DFT (PBEsol) run on (101) surface of α-cristobalite SiO2 with 4.9 Q³ silanols/nm², band of the O-O stretch of OH bonded to Hf and O (one mode per cell) at the reacting site after the step O-HfCl3* + H2O2 → O-HfCl2(OOH)* + HCl (earlier: HfCl4 binds at O-H and loses Cl as HCl), lateral cell size 1.6 nm² (remark: the product may have lower forms) finished: mean length of the bonds involved in the stretch = 1.471 Å
r2SCAN+rVV10 run on hydroxylated monoclinic HfO2(-111), with 2.3 terminal OH and 2.3 bridging OH per nm², band of the antisymmetric Hf-O stretch of O bonded to three Hf and Mo (mixed with the Hf-O stretch of O bonded to Hf and Mo; Mo-O stretch of O bonded to three Hf and Mo; one mode per cell) at the reacting site after the step O-H* + MoO2Cl2 → O-MoO2Cl* + HCl, 1.3 nm² cell (remark: the product may have lower forms) finished: mean length of the bonds involved in the stretch = 2.171 Å, interatomic force constant along the bond axis, from the Cartesian Hessian = 3.7 eV/Å²
rev-vdW-DF2 run on β-Si3N4(0001) functionalized with NH2 at 6.0/nm² and NH at 6.0/nm², band of the symmetric N-H stretch of weakly hydrogen-bonded NH2 bonded to Hf and Si (the lower in wavenumber of 2 such; one mode per cell) at the reacting site after the step N-HfCl2(NH2)* + NH3 → N-HfCl(NH2)2* + HCl (earlier: HfCl4 binds at N-H and loses Cl as HCl, then NH3 replaces the grafted group's Cl with NH2, releasing HCl), lateral cell size 1.5 nm² (remark: the product may have lower forms) finished: mean length of the bonds involved in the stretch = 1.031 Å
DFT (PBEsol) run on pristine Mo(110), band of the C-C stretch of CH2 bonded to C and Ru (mixed with the C-C stretch of CH3 bonded to C; one mode per cell) at the reacting site after the step Ru(dmbd)(CO)3 → Ru(dmbd)(CO)2* + CO* (dmbd = 2,3-dimethylbutadiene), lateral cell size 1.1 nm² (remark: the product may have lower forms) finished: mean length of the bonds involved in the stretch = 1.433 Å
rev-vdW-DF2 run on Ru(0001)-(2×2)-O (hcp hollow, 1/4 ML), band of the C-H stretch of CH bonded to two C and two Ru (one mode per cell) at the reacting site after the step RuCp2 → C10H9Ru* + H* (RuCp2 dissociates at a C-H bond of a ring), lateral cell size 1.0 nm² (remark: the product may have lower forms) finished: mean length of the bonds involved in the stretch = 1.101 Å
rev-vdW-DF2 run on OH-terminated α-Al2O3(0001) with 15.3 bridging OH nm⁻², band of the O-H stretch of hydrogen-bonded OH bonded to two Al (one mode per cell) at the reacting site after the step O-H* + O-Hf(OH)3* → (O)2Hf(OH)2* + H2O (earlier: HfCl4 binds at O-H and loses Cl as HCl, then H2O replaces the grafted group's Cl with OH, releasing HCl (three times)), lateral cell size 1.4 nm² (remark: the product may have lower forms) finished: mean length of the bonds involved in the stretch = 0.989 Å